| formula | symmetry | case | theory | result |
|---|---|---|---|---|
| K4LaNp3S8 | R-3m | 237Np Mössbauer spectrum | r2SCAN+rVV10 | isomeric shift of Np referred to NpAl2 22 mm/s |
| NpKCsCl6 | P-31c | 237Np Mössbauer parameters | r2SCAN | isomeric shift of Np referred to NpAl2 -5 mm/s |
| Np6BaF25 | R-3m | 237Np Mössbauer parameters | r2SCAN | isomeric shift of Np referred to NpAl2 2 mm/s |
| NpAc3O7 | Cmcm | 237Np Mössbauer parameters | r2SCAN | isomeric shift of Np referred to NpAl2 -35 mm/s |
| K3CeNp2S6 | C2/m | 237Np Mössbauer spectrum | r2SCAN+rVV10 | isomeric shift of Np referred to NpAl2 21 mm/s |
| NpIn2HgCl6 | R3 | 237Np Mössbauer parameters | r2SCAN | isomeric shift of Np referred to NpAl2 -4 mm/s |
| K3La2NpS6 | C2/m | 237Np Mössbauer spectrum | r2SCAN+rVV10 | isomeric shift of Np referred to NpAl2 22 mm/s |
| NpRbS3 | Pm-3m | 237Np Mössbauer parameters | r2SCAN+rVV10 | isomeric shift of Np referred to NpAl2 -20 mm/s |
| NpU2Cs3Se6 | C2/m | 237Np Mössbauer parameters | r2SCAN+rVV10 | isomeric shift of Np referred to NpAl2 25 mm/s |
| NpCa2S4 | Pbam | 237Np Mössbauer parameters | r2SCAN | isomeric shift of Np referred to NpAl2 -4 mm/s |
| NpCl5 | I4/m | 237Np Mössbauer parameters | r2SCAN+rVV10 | isomeric shift of Np referred to NpAl2 -24 mm/s |
| NpCdRa2O6 | Fm-3m | 237Np Mössbauer parameters | r2SCAN | isomeric shift of Np referred to NpAl2 -62 mm/s |
| SrPdNpO6 | P-31c | 237Np Mössbauer spectrum | r2SCAN | isomeric shift of Np referred to NpAl2 -61 mm/s |
| NpNaRbCl5 | C2/c | 237Np Mössbauer parameters | r2SCAN | isomeric shift of Np referred to NpAl2 30 mm/s |
| NpSrLi2Cl8 | P2/m | 237Np Mössbauer parameters | r2SCAN | isomeric shift of Np referred to NpAl2 -4 mm/s |
| NpCe3Na4S8 | R-3m | 237Np Mössbauer parameters | r2SCAN | isomeric shift of Np referred to NpAl2 22 mm/s |
| PuBr3-type NpBr3 | - | 237Np Mössbauer parameters | r2SCAN+rVV10 | isomeric shift of Np referred to NpAl2 31 mm/s |
| NpIBr6 | C2/m | 237Np Mössbauer parameters | r2SCAN+rVV10 | isomeric shift of Np referred to NpAl2 -18 mm/s |
| NpHg2Cs2Se5 | P2/c | 237Np Mössbauer parameters | r2SCAN+rVV10 | isomeric shift of Np referred to NpAl2 1 mm/s |
| HfNpLiS4 | Imma | 237Np Mössbauer parameters | r2SCAN | isomeric shift of Np referred to NpAl2 19 mm/s |
| Na3NpO4(OH)2·6H2O | C2/c | 237Np Mössbauer parameters | r2SCAN+rVV10 | isomeric shift of Np referred to NpAl2 -80 mm/s; Np quadrupole interaction eQV_zz -139.23 mm/s; main component V_zz of the EFG tensor at Np -71.2 ×10²¹ V/m²; EFG asymmetry parameter η at the Np site 0.47 |
| WNpCsO6 | Imma | 237Np Mössbauer parameters | r2SCAN | isomeric shift of Np referred to NpAl2 -39 mm/s |
| NpHgTl2I6 | R3 | 237Np Mössbauer parameters | r2SCAN | isomeric shift of Np referred to NpAl2 3 mm/s |
| Na3Mn2NpSe6 | C2/m | 237Np Mössbauer spectrum | r2SCAN | isomeric shift of Np referred to NpAl2 -2 mm/s |
| NpAgKBr6 | P-31c | 237Np Mössbauer parameters | r2SCAN | isomeric shift of Np referred to NpAl2 -2 mm/s |
| NpAgTlS3 | Cmcm | 237Np Mössbauer parameters | r2SCAN | isomeric shift of Np referred to NpAl2 1 mm/s |
| NpO6S | P2_1/c | 237Np Mössbauer parameters | r2SCAN | isomeric shift of Np referred to NpAl2 -43 mm/s |
| NpMg2Na3Se6 | C2/m | 237Np Mössbauer parameters | r2SCAN | isomeric shift of Np referred to NpAl2 -14 mm/s |
| PuNp2Rb2Se6 | C2/m | 237Np Mössbauer parameters | r2SCAN+rVV10 | isomeric shift of Np referred to NpAl2 15 mm/s |
| NpCd2Na3Se6 | C2/m | 237Np Mössbauer parameters | r2SCAN+rVV10 | isomeric shift of Np referred to NpAl2 -13 mm/s |
| NpBaO3 | Pnma | 237Np Mössbauer parameters | r2SCAN | isomeric shift of Np referred to NpAl2 -9 mm/s |
| Rb5NpS6 | C2/m | 237Np Mössbauer spectrum | r2SCAN+rVV10 | isomeric shift of Np referred to NpAl2 -48 mm/s |